Computed values

According to DFT (r2SCAN), a neutral Si vacancy (site 3 of 4) in W3Ti5Si8 in Pmm2 (32-atom cell) has a mean outward shift of the defect site's first shell of neighbours of -0.015 Å and a largest shift of a host atom of 0.301 Å. At the DFT (r2SCAN) level, a neutral scandium-on-magnesium antisite defect (site 1 of 2) in tetragonal Mg<sub>3</sub>Sc<sub>4</sub>Hf in P4/mmm, tetragonal (32-atom cell) shows a mean outward shift of the defect site's first shell of neighbours of 0.011 Å and a largest shift of a host atom of 0.026 Å. According to DFT (r2SCAN), a neutral Ru vacancy (8-fold site) in Mo2Ru4CuAl in R-3m (32-atom cell) has a mean outward shift of the defect site's first shell of neighbours of -0.117 Å and a largest shift of a host atom of 0.151 Å. According to DFT (r2SCAN), a neutral tantalum-on-tungsten antisite defect (site 1 of 2) in orthorhombic Ta<sub>3</sub>W<sub>2</sub>N<sub>5</sub> in Amm2, orthorhombic (50-atom cell) has a mean outward shift of the defect site's first shell of neighbours of 0.003 Å and a largest shift of a host atom of 0.015 Å. According to DFT (r2SCAN), the neutral arsenic vacancy (next to 3 Ge) in trigonal Na<sub>2</sub>BeGeAs<sub>2</sub> in P3m1, trigonal (54-atom cell) has a mean outward shift of the defect site's first shell of neighbours of -0.155 Å and a largest shift of a host atom of 0.155 Å. At the DFT (r2SCAN) level, a neutral Au vacancy (8-fold site) in Sc4PtAu3 in Pmmm (32-atom cell) shows a mean outward shift of the defect site's first shell of neighbours of -0.046 Å and a largest shift of a host atom of 0.222 Å. According to r2SCAN+D3(BJ), a neutral sulfur-on-selenium antisite defect (site 3 of 3) in rhombohedral In<sub>3</sub>GaSe<sub>3</sub>S in R3m, rhombohedral (32-atom cell) has a mean outward shift of the defect site's first shell of neighbours of -0.029 Å and a largest shift of a host atom of 0.031 Å. According to DFT (r2SCAN), the neutral carbon vacancy in hexagonal cobalt carbodiimide in P6<sub>3</sub>/mmc, hexagonal (32-atom cell) has a mean outward shift of the defect site's first shell of neighbours of 0.212 Å and a largest shift of a host atom of 0.212 Å. According to DFT (r2SCAN), a neutral Ba vacancy (3-fold site) in Ba2ZnAsSb in P21/m (30-atom cell) has a mean outward shift of the defect site's first shell of neighbours of -0.022 Å and a largest shift of a host atom of 0.162 Å. At the DFT (r2SCAN) level, the neutral aluminum vacancy (next to 3 Al, 12 Co and 1 Ta) in trigonal TaNbCo<sub>8</sub>Al<sub>2</sub> in P3m1, trigonal (36-atom cell) shows a mean outward shift of the defect site's first shell of neighbours of -0.027 Å and a largest shift of a host atom of 0.212 Å. According to r2SCAN+D3(BJ), the neutral selenium vacancy in trigonal TaSnS<sub>3</sub>Se in P3m1, trigonal (24-atom cell) has a mean outward shift of the defect site's first shell of neighbours of 0.364 Å and a largest shift of a host atom of 0.416 Å. According to DFT (r2SCAN), a neutral C vacancy in Si3C in Cmcm (32-atom cell) has a mean outward shift of the defect site's first shell of neighbours of -0.193 Å and a largest shift of a host atom of 1.321 Å. At the DFT (r2SCAN) level, a neutral iridium-on-vanadium antisite defect (site 2 of 5) in tetragonal V<sub>14</sub>MoIr in P4/mmm, tetragonal (32-atom cell) shows a mean outward shift of the defect site's first shell of neighbours of 0.018 Å and a largest shift of a host atom of 0.019 Å. According to DFT-PBEsol, a neutral O vacancy (6-fold site) in Ba2EuNbO6 in I4/m (30-atom cell) (remark: doubtful: a label or description may not fit the structure that was computed) has a mean outward shift of the defect site's first shell of neighbours of 0.145 Å. According to DFT-PBEsol, the neutral silver vacancy in orthorhombic Rb<sub>2</sub>AgBr<sub>3</sub> in Pnma, orthorhombic (48-atom cell) has a mean outward shift of the defect site's first shell of neighbours of 0.162 Å and a largest shift of a host atom of 0.249 Å. According to DFT (r2SCAN), a neutral Ga-on-Al antisite (site 3 of 3) in InGa3Al4As8 in C2 (32-atom cell) has a mean outward shift of the defect site's first shell of neighbours of 0.004 Å and a largest shift of a host atom of 0.004 Å.